DFT results

At the ωB97X-D3(BJ) level, an intermediate of the gas-phase silylation Pt(acac)2 + SiHCl3 → Pt(SiCl3)(acac) + Hacac (singlet, whose only reacting bonds are the old Pt-O and the new Pt-Si; Hacac: acetylacetone (enol), acac: acetylacetonate) shows a Pt–O distance (bond broken in the reaction) of 1.99 Å, a Pt-O Mayer bond order (bond broken by the reaction) of 0.94, a H–Si distance (bond broken in the reaction) of 2.55 Å, a H-Si Mayer bond order (bond broken by the reaction) of 0.08, a Pt-Si internuclear distance for the bond formed in going from reactants to products of 2.27 Å and a Mayer bond order of the new Pt–Si bond made by the reaction of 1.01.